At the DFT (r2SCAN) level, GaPd<sub>2</sub>Y [R-3m, #166] shows a states at the Fermi level of 0.49 per eV per atom.
At the DFT (r2SCAN) level, calcium disilicide [P4<sub>3</sub>32, #212] shows a mean Bader basin volume (Ca) of 14.7 Å³ and a mean Bader basin volume (Si) of 24.8 Å³.